formula & symmetry & system & theory & remark & result \\
\hline
Co₂RhMgC & P4/mmm, tetragonal & neutral Mg-on-Rh antisite defect (MgRh), supercell of 30 atoms & HSE06 & doubtful: the run may have ended in a false, metastable or unconverged electronic or spin state & electronic density of states near the Fermi level (within about 0.4 eV) 0.236 states/eV per atom; DOS spin polarization near E_F 5.77 %; cell spin magnetic moment 16.51 μ_B; maximum local spin moment 1.677 μ_B \\
Mn₆MgP₄ & P6̄m2, hexagonal & neutral Mg-on-P antisite defect (MgP) (6-fold site), supercell of 33 atoms & PBEsol & - & electronic density of states near the Fermi level (within about 0.4 eV) 0.824 states/eV per atom; DOS spin polarization near E_F -15.61 %; cell spin magnetic moment 24.98 μ_B; maximum local spin moment 1.843 μ_B \\
Co9Se8 & I4/mmm & - & r2SCAN & - & electronic density of states near the Fermi level (within about 0.4 eV) 0.509 states/eV per atom \\
GaRu₂B & P2₁/m, monoclinic & Zn dopant on a Ga site (ZnGa), 1 out of 8 & HSE03 & - & electronic density of states near the Fermi level (within about 0.4 eV) 0.264 states/eV per atom \\
Al₄Ni & I4/mmm, tetragonal & neutral Ni-on-Al antisite defect (NiAl) (13-fold site), supercell of 45 atoms & r2SCAN+rVV10 & - & electronic density of states near the Fermi level (within about 0.4 eV) 0.373 states/eV per atom \\
SrNi3Si2 & P63/mmc & neutral Sr vacancy, 36-atom cell & mBEEF & - & electronic density of states near the Fermi level (within about 0.4 eV) 0.463 states/eV per atom \\
In₂La₆O & Fm3̄m, cubic & - & PBEsol & - & electronic density of states near the Fermi level (within about 0.4 eV) 1.117 states/eV per atom \\
pyrite IrO₂ & - & Br dopant on an O site (BrO), 12.5% Br doping & r2SCAN+SOC & - & electronic density of states near the Fermi level (within about 0.4 eV) 0.594 states/eV per atom \\
Al₄Cu₃PdLa₂ & P4̄m2, tetragonal & - & SCAN+rVV10 & - & electronic density of states near the Fermi level (within about 0.4 eV) 0.626 states/eV per atom \\
CuNi₂Co₇ & P3m1, trigonal & - & MVS & - & electronic density of states near the Fermi level (within about 0.4 eV) 0.843 states/eV per atom; DOS spin polarization near E_F -69.75 %; maximum local spin moment 1.871 μ_B \\
VGe₂ & I4/mmm, tetragonal & neutral O interstitial (Oᵢ), supercell of 27 atoms & v2-sregTM & - & electronic density of states near the Fermi level (within about 0.4 eV) 0.468 states/eV per atom \\
IrNiCuS₄ & Imma, orthorhombic & neutral Ni-on-Ir antisite defect (NiIr), supercell of 28 atoms & AM05 & - & electronic density of states near the Fermi level (within about 0.4 eV) 0.529 states/eV per atom \\